Calculated properties

Task: estimate the RPBE on r²SCAN+rVV10 geometries result for a shorted capacitor of wurtzite Al0.67Sc0.33N (0001) on Mo(110) and under Ru(0001) (8 cation planes thick, ordered alloy with zigzag chains of the rarer cation, bcc Mo and hcp Ru strained to fit the film, abrupt single-domain model, at the top electrode) (remark: the same calculation in r2SCAN+rVV10 missed its lab check; includes any change in the interface's bonding).
Answer: Δφ_Bn on switching P from pointing toward the electrode to pointing away from it -0.06 eV

Q: What does LDA on r²SCAN+rVV10 geometries give for an orthorhombic (Pca2_1) Hf0.5Zr0.5O2(001) ferroelectric capacitor with O-terminated RuO2(100) electrodes at zero bias (8 cation planes thick, ordered alloy, rutile RuO2 strained to fit the film, abrupt single-domain model, polarization counted from cubic fluorite, with 1/2 O removed and 1/2 N added for each outermost cation at its top interface, at the top electrode) (remark: the same calculation in r2SCAN+rVV10 missed its lab check; an electrode reconstructed; sensitive to spin; includes any change in the interface's bonding)?
A: The Δφ_Bn on switching P from pointing toward the electrode to pointing away from it is 0.87 eV.

Task: estimate the TASK on r²SCAN+rVV10 geometries result for an orthorhombic (Pca2_1) Hf0.5Zr0.5O2(001) ferroelectric capacitor with Ta-terminated TaN(111) electrodes at zero bias (8 cation planes thick, ordered alloy, rock-salt TaN strained to fit the film, abrupt single-domain model, polarization counted from cubic fluorite, with 1/2 O removed for each outermost cation at its top interface, at the top electrode) (remark: the same calculation in r2SCAN+rVV10 missed its lab check; an electrode reconstructed; includes any change in the interface's bonding).
Answer: Δφ_Bn on switching P from pointing toward the electrode to pointing away from it 0.86 eV

Task: estimate the PBEsol with a finer k-mesh on r²SCAN+rVV10 geometries result for a shorted capacitor of wurtzite ZnO (0001) between N-ended ZrN(111) electrodes (8 cation planes thick, rock-salt ZrN strained to fit the film, abrupt single-domain model) (remark: the same calculation in r2SCAN+rVV10 missed its lab check; carriers spilled into the film in r2SCAN+rVV10, so barriers and fields reflect a pinned band edge, not the interface; includes any change in the interface's bonding).
Answer: Δφ_Bn on switching P from pointing toward the electrode to pointing away from it 1.13 eV

Q: What does RPBE on r²SCAN+rVV10 geometries give for a shorted capacitor of polar (Pca21) Hf0.5Zr0.5O2 (001) between RuAl(110) electrodes (8 cation planes thick, ordered alloy, CsCl-type RuAl strained to fit the film, abrupt single-domain model, polarization counted from cubic fluorite, with 1 O removed for each outermost cation at its top interface, at the bottom electrode) (remark: the same calculation in r2SCAN+rVV10 missed its lab check; a band edge may be pinned at the Fermi level; includes any change in the interface's bonding)?
A: The Δφ_Bn on switching P from pointing toward the electrode to pointing away from it is -0.35 eV.

Q: What does RPBE on r²SCAN+rVV10 geometries give for a short-circuited Zr(0001)/ZrO2(001)/Zr(0001) capacitor with a polar Pca2_1 film (monodomain layer 8 cation planes thick, abrupt junctions, hcp Zr strained to be commensurate with it, P taken as the difference from cubic fluorite) (remark: the same calculation in r2SCAN+rVV10 missed its lab check; the electrode is strained by up to 6.2%; an electrode reconstructed; includes any change in the interface's bonding)?
A: The Δφ_Bn on switching P from pointing toward the electrode to pointing away from it is 0.15 eV.

Q: What does RPBE on r²SCAN+rVV10 geometries give for an orthorhombic (Pca2_1) HfO2(001) ferroelectric capacitor with Ti-terminated TiN(111) electrodes at zero bias (8 cation planes thick, rock-salt TiN strained to fit the film, abrupt single-domain model, polarization counted from cubic fluorite, with 1/2 O removed and 1/2 N added for each outermost cation at its top interface, at the bottom electrode) (remark: the same calculation in r2SCAN+rVV10 missed its lab check; a band edge is near the Fermi level in r2SCAN+rVV10, so carriers may spill into the film; electrons in the film probably pin an interface's barrier; includes any change in the interface's bonding)?
A: The Δφ_Bn on switching P from pointing toward the electrode to pointing away from it is -0.24 eV.

Q: What does LDA on r²SCAN+rVV10 geometries give for a short-circuited Ru(0001)/ZrO2(111)/Ru(0001) capacitor with a polar Pca2_1 film (6 cation planes thick, hcp Ru strained to fit the film, abrupt single-domain model, polarization counted from cubic fluorite, with 1/2 O removed and 1/2 F added for each outermost cation at its top interface, at the bottom electrode) (remark: the same calculation in r2SCAN+rVV10 missed its lab check; includes any change in the interface's bonding)?
A: The Δφ_Bn on switching P from pointing toward the electrode to pointing away from it is -0.24 eV.

Task: estimate the PBEsol on r²SCAN+rVV10 geometries result for ferroelectric orthorhombic (Pca2_1) Hf0.5Zr0.5O2(111) sandwiched between short-circuited Ir(111) electrodes (10-cation-layer film, cation-ordered, fcc Ir electrodes strained to the film's lattice, monodomain, sharp interfaces, polarization referenced to the cubic fluorite phase) (remark: the same calculation in r2SCAN+rVV10 missed its lab check; includes any change in the interface's bonding).
Answer: Δφ_Bn on switching P from pointing toward the electrode to pointing away from it -0.13 eV

Task: estimate the LDA on r²SCAN+rVV10 geometries result for the Ag(001)/P4mm-PbZr0.5Ti0.5O3(001)/Ag(001) junction in short circuit (16 cation planes thick, ending in (Zr,Ti)O2 below and PbO above, ordered alloy, fcc Ag strained to fit the film, single domain, at the bottom electrode) (remark: the same calculation in r2SCAN+rVV10 missed its lab check; sensitive to the k-mesh; an interface reacted; a band edge may be pinned at the Fermi level; includes any change in the interface's bonding).
Answer: Δφ_Bn on switching P from pointing toward the electrode to pointing away from it 1.57 eV

Task: estimate the PBEsol on r²SCAN+rVV10 geometries result for a shorted capacitor of polar (Pca21) Hf0.5Zr0.5O2 (001) between B-ended ZrB2(0001) electrodes (8 cation planes thick, ordered alloy, AlB2-type ZrB2 strained to fit the film, abrupt single-domain model, polarization counted from cubic fluorite) (remark: the same calculation in r2SCAN+rVV10 missed its lab check; includes any change in the interface's bonding).
Answer: Δφ_Bn on switching P from pointing toward the electrode to pointing away from it -0.76 eV